Calculated properties

Formula & Space group & System & Method & Remark & Result & lab value \\
\hline
In2GaSe3 & - & freestanding sheet & DFT-PBEsol & - & cell parameter a 3.904 Å; unit cell dimension b 20.33 Å; average nearest-neighbor distance 2.549 Å; vertical height h between the lowest and highest atoms 5.517 Å & - \\
HgTe & F-43m & - & DFT-PBE & doubtful & longitudinal sound velocity vl (polycrystalline) 2.629 km s⁻¹; transverse acoustic velocity vT in polycrystalline form 1.296 km s⁻¹; Debye characteristic temperature from elastic data 130.1 K & longitudinal speed of sound 2.76 km/s (298 K), Debye temperature 143 K (zincblende, T → 0 limit, from elastic constants, ultrasonic pulse superposition) \\